With HSE06, we obtain for the (010) surface of Sr3Mg2Al4 (C2/m) (7.2 Å film) a WF of 2.79 eV.
With PBEsol, we obtain for MoCo2Al (Fm-3m) a calculated Eg of 0.00 eV.
With LDA, we obtain for an As substitutional on Ge (site 1 of 3) in La2Ni3AlGe4 (C222) (1 in 12) (remark: doubtful: it includes the strain energy of another functional's geometry) an energy of substitution of -0.41 eV.
With r²SCAN+SOC, we obtain for a neutral C interstitial in FeRh2S4 (I4_1/amd) (28-atom cell, from the pure elements) (remark: doubtful: it includes the strain energy of another functional's geometry) a ΔEf of 2.23 eV.
With HSE12, we obtain for the KBr3 (110) surface (P-1) (10.9 Å film) a calculated Eg of 3.09 eV.
With HSE06, we obtain for the L21 HfNi2Al (110) surface (4.3 Å film) a WF of 3.96 eV.
Calculations on a neutral Hf-on-Zr antisite in Hf3Zr3PdSb2 (P31m) (27-atom cell) with r2SCAN yield a density of states N(E) averaged over approximately EF ± 0.4 eV of 0.603 states/eV per atom.
With MS1, we obtain for ZrTi3N2 (Amm2) a density of states N(E) averaged over approximately EF ± 0.2 eV of 0.461 states/eV per atom.
With PBEsol, we obtain for the CuBiO2 (010) surface (C2/m) (9.0 Å film) an E_surf of 0.39 J/m^2.
Calculations on the (11-20) surface of Ba2PtAl2 (R-3m) (4.3 Å film) with r2SCAN yield a WF of 2.38 eV.
Calculations on Ca2LaGa6 (P6/mmm) with r2SCAN yield an elastic tensor component C33 of 94.35 GPa, an elastic tensor component C44 of 36.26 GPa, a Poisson's ratio νH in the Hill approximation of 0.190, a speed of sound (longitudinal, polycrystalline) of 4.897 km s⁻¹, a polycrystalline transverse sound velocity of 3.030 km s⁻¹ and a ΘD (elastic) of 348.3 K.
Calculations on Ta2SnO6 (C2/m) with HSE06 yield a calculated smallest direct gap of 3.928 eV.
Calculations on Zr2Si2TeSe (P4mm) with HSE06 yield an elastic tensor component C33 of 39.33 GPa, an elastic tensor component C44 of 55.96 GPa and a Poisson's ratio νH in the Hill approximation of 0.154.
With HSE06, we obtain for the Sr3Au2Sn (110) surface (P4/mmm) (10.7 Å film) (remark: doubtful: it includes the strain energy of another functional's geometry) an E_surf of 0.51 J/m^2.
With PBEsol, we obtain for a Pd substitutional on Cu (site 2 of 3) in η2-AlCu (1 in 15) an energy of substitution of -1.28 eV.
Calculations on the Ti3Ga (100) surface (Pmmn) (4.6 Å film) with HISS yield a WF of 4.56 eV.
With LDA, we obtain for a S substitutional on Te (site 3 of 3) in Zr5Te6 (P-3m1) (1 in 18) (remark: doubtful: it includes the strain energy of another functional's geometry) an energy of substitution of -1.07 eV.
With SCAN+rVV10, we obtain for a Zn substitutional on Al (site 1 of 4) in SrLa3Al8 (P3m1) (1 in 24) a density of states N(E) averaged over approximately EF ± 0.4 eV of 0.568 states/eV per atom.
With r2SCAN, we obtain for Sc6IrRh3Cu2 (Cm) an average distance d_avg from Ir to the 8 nearest atoms of 2.788 Å and an average distance d_avg from Rh to the 8 nearest atoms of 2.791 Å.
With PBEsol, we obtain for Ir3Si (I4/mcm) a density of states N(E) averaged over approximately EF ± 0.4 eV of 0.590 states/eV per atom.
With r2SCAN, we obtain for Bi substituting for Sn in La5Ir2Sn (Fmmm) (1 in 4) a cell length a of 11.52 Å, a lattice constant b of 11.54 Å, a unit-cell edge length c of 14.15 Å, a mean distance between the dopant and its 10 nearest neighbours of 3.527 Å and a ΔV_atom/V_atom of 0.452 %.
With r2SCAN, we obtain for a (010) surface slab of FeCoSi (about 7 Å thick, with Zr for the outermost Co) (remark: doubtful) a density of states N(E) averaged over approximately EF ± 0.2 eV of 0.597 states/eV per atom, a degree of spin polarisation around EF of -26.41 % and a maximum local spin moment of 2.811 μB.
Calculations on a Ta substitutional on vanadium in NiVO4 (Imma) (1 in 6) with PBEsol (remark: doubtful: the moment doesn't fit the electron count, so bands are partly filled on this k-mesh) yield a density of states N(E) averaged over approximately EF ± 0.4 eV of 0.460 states/eV per atom, a degree of spin polarisation around EF of 7.52 %, a net μ_spin per cell of 1.16 μB and a maximum local spin moment of 0.275 μB.
With r²SCAN+rVV10, we obtain for Bi substituting for Ge in BaSrGeSe4 (P21/m) (1 in 4) (remark: doubtful: it includes the strain energy of another functional's geometry) an energy of substitution of 1.81 eV.